Ga₂LaSi₂(101̄1) slab (No. 164), 13.0 Å slab
functional: rev-vdW-DF2
density of states within about 0.2 eV of the Fermi energy: 0.354 states/eV per atom

AlInNSb(112̄0) slab (No. 156), 5.8 Å slab
functional: TM
density of states within about 0.2 eV of the Fermi energy: 0.085 states/eV per atom

Nb₂ZrC₂(100) slab (No. 71), 4.8 Å slab
functional: PBEsol
density of states within about 0.2 eV of the Fermi energy: 0.788 states/eV per atom

CoMo₂B₂ (No. 71)
functional: r²SCAN+rVV10
density of states within about 0.2 eV of the Fermi energy: 0.516 states/eV per atom